First-principles data

We ran r²SCAN+rVV10 on one He atom in amorphous SiO2 of low density (at one cell's bottleneck, in a ring of 8 Si and 8 O atoms, centred 2.31 Å from the nearest atom of the undisturbed glass, closest contact He to O 2.44 Å) (remark: the glass is a bond-switching model) and found that its jump length across the barrier is 4.5 Å, its maximum displacement of any glass atom between the initial and final states of the hop is 0.0 Å, its ETS − E(shallower site) for that single hop at coarser settings is 0.13 eV and its diffusion barrier of that individual hop from its more stable site, with coarser settings is 0.15 eV.
We ran r²SCAN+rVV10 on one He atom in porous low-k organosilicate glass (SiCOH) with two methyl groups per three Si atoms (simulated as Si27C18O45H54) (single-cell bottleneck, center-to-nearest-atom distance 2.95 Å in the pristine glass, closest approach 2.96 Å between He and H) (remark: the glass is a bond-switching model) and found that its jump length across the barrier is 2.6 Å, its maximum displacement of any glass atom between the initial and final states of the hop is 0.0 Å, its ETS − E(shallower site) for that single hop at coarser settings is 0.00 eV and its diffusion barrier of that individual hop from its more stable site, with coarser settings is 0.00 eV.